DFT results

Crystal	System	Method	Remark	Result
bare aluminum (111) substrate	band of the antisymmetric Ru-Al stretch of Al bonded to eight Al and Ru (mixed with the motion of the slab's own bonds; one mode per cell) at the reacting site after the step RuCp2 → Ru(C5H5)* + C5H5*, slab model with a cell area of 1.1 nm²	rev-vdW-DF2	such values missed their lab check in r2SCAN+rVV10; the product may have lower forms; less sure, as it couples to atoms that were held	vibrational frequency in the harmonic approximation 385 cm-1
hydroxylated (101) face of α-cristobalite SiO2 with 4.9 OH nm⁻² present as single silanols	band of the bend of OH bonded to Si (mixed with the Si-O stretch of OH bonded to Si; motion of the slab's own bonds; the lower in wavenumber of 2 such; one mode per cell) at the reacting site before the step In-O-H* + HfCl4 → In-O-HfCl3* + HCl (earlier: InMe3 binds at O-H and loses Me as CH4, then H2O replaces the grafted group's Me with OH, releasing CH4 (twice)), slab model with a cell area of 1.6 nm²	rev-vdW-DF2	such values missed their lab check in r2SCAN+rVV10	vibrational frequency in the harmonic approximation 854 cm-1
bare molybdenum (110) substrate	band of the C-H stretch of CH3 bonded to C (one mode per cell) at the reacting site after the step Pt(MeCp)Me3 → Pt(MeCp)Me2* + Me*, slab model with a cell area of 1.1 nm²	r2SCAN+rVV10	such values missed their lab check in r2SCAN+rVV10; other bonds also changed, which the equation doesn't show; the product may have lower forms	vibrational frequency in the harmonic approximation 3043 cm-1; anharmonic frequency (Morse estimate) 2909 cm-1; vibrational wavenumber in the harmonic approximation with hydrogen exchanged for deuterium 2247 cm-1
hexagonal La2O3	Hf_La-O_i pair, charge -1, C3 but nearly C3v symmetry, local vibrational mode: the 4th highest of 4, mainly a stretch of Hf-O	DFT (r2SCAN)	its lab check passed, but had no case like this; the structure may be metastable in r2SCAN; may lie within the host's longitudinal optical band	vibrational frequency in the harmonic approximation 560 cm-1